Formula; Space group; Case; Method; Remark; Result
Mn₄Fe; I4/m; on the lattice of FeNi4; DFT (PBEsol); without LO-TO splitting; highest phonon wavenumber at q = 0 (without LO–TO splitting) 248 1/cm
Au2InAlSe4; I-4; on the lattice of Ag2InAlSe4; HSE06 hybrid DFT; -; calculated band gap 0.5 eV
PtNb; Pmma; +0.8% uniaxial strain along [001]; HSE06 hybrid DFT; without LO-TO splitting; highest phonon wavenumber at q = 0 (without LO–TO splitting) 211 1/cm
Sn₂VTa; Imm2; -; HSEsol; -; calculated band gap 0.0 eV
RhTiZr₂; P4/mmm; -; PET-OMat-S (machine-learned potential); -; "Hill-averaged shear modulus GH 40.67 GPa; Young's modulus (Voigt–Reuss–Hill average) 109.7 GPa; elastic constant C11 169.9 GPa; elastic constant C12 112.2 GPa; elastic constant C13 92.69 GPa; elastic constant C33 156.6 GPa"
Ta2GeC; P63/mmc; -; HSE06 hybrid DFT; -; wavenumber of the lowest-lying optical phonon at the Brillouin zone centre (negative if imaginary) 79.89 1/cm
MoRuAl; I4mm; -; r2SCAN meta-GGA; -; "mean density of states in a window of roughly ±0.2 eV centred on EF 0.490 states/eV per atom; mean Fermi velocity ⟨vF⟩ 4.572 10⁵ m/s; direction-averaged Drude plasma frequency 4.694 eV; Drude ħω_p (ab-plane component) 4.768 eV; bare c-axis plasma frequency ωp,c 4.543 eV; orientation-averaged ρλ product 11.88 10⁻¹⁶ Ω m²"
Zn₂MgBeS₄; P4̄2m; -; AM05; -; calculated band gap 2.9 eV
CdSiS₃; R3̄; -; WC; doubtful: it includes the strain energy of another functional's geometry; formation energy per atom -0.5 eV atom⁻¹
CrCoO₃; R3̄; -; r2SCAN meta-GGA; doubtful; cell volume per atom 9 Å^3/atom
PtIrPr; Imma; -1% uniaxial strain along [100]; HSE06 hybrid DFT; -; "mean density of states in a window of roughly ±0.2 eV centred on EF 0.542 states/eV per atom; degree of spin polarisation around EF 2.20 %; largest on-site spin moment 2.032 μ_B"
MnTlF₆; R3̄; on the lattice of TlCoF6; AM05; -; magnetic moment per atom 0.3 μB/atom
Hf4CO3; Pm-3m; -; DFT-LDA; -; mean density of states in a window of roughly ±0.2 eV centred on EF 0.404 states/eV per atom
CrTi₅; P4/mmm; -; DFT (PBEsol); -; cell volume per atom 16 Å^3/atom
Sc2CuAgSn2S6; Cm; -; r2SCAN meta-GGA; -; electron effective mass m* 0.49 m_e
Cd2Hg3S3Se2; Imm2; +2.4% biaxial strain in the (001) plane; DFT (PBEsol); without LO-TO splitting; highest phonon wavenumber at q = 0 (without LO–TO splitting) 258 1/cm
AlB₃N₃P; Cm; -; vdW-DF2; -; electron effective mass m* 0.78 m_e
Al₅Hf; Cmmm; +2% uniaxial strain along [001]; DFT (PBEsol); -; cell volume per atom 17 Å^3/atom
Cd₂Si₂PSbAs₂; C2; +1% uniaxial strain along [010]; HSE06 hybrid DFT; -; "length of lattice vector a 12.37 Å; lattice parameter b 6.021 Å; c-axis lattice parameter 5.979 Å; calculated density 4.894 g/cm^3; avg. NN distance rNN 2.406 Å; shortest Cd–neighbor distance in the first coordination shell 2.568 Å"
AuAlS2; C2; -; PET-OMAD-S (machine-learned potential); -; "Hill-averaged shear modulus GH 15.68 GPa; Young's modulus (Voigt–Reuss–Hill average) 40.59 GPa; Poisson's ratio (Voigt–Reuss–Hill average) 0.294; polycrystalline longitudinal elastic wave velocity vl 3.122 km/s; transverse wave speed cT in a polycrystalline solid 1.685 km/s; θD^el 200.9 K"
Ba₃NF₃; Pm3̄m; -; DFT (PBEsol); -; cell volume per atom 23 Å^3/atom
Mg3Cd2HgS6; P3m1; -; PET-MAD-S 1.6 (machine-learned potential); -; cell volume per atom 24 Å^3/atom
GaCe₃N; Pm3̄m; -; HSE06 hybrid DFT; -; calculated band gap 0.0 eV
full-Heusler SnRu₂Zr; -; +1% biaxial strain in the (001) plane; rev-vdW-DF2; -; wavenumber of the lowest-lying optical phonon at the Brillouin zone centre (negative if imaginary) 175.7 1/cm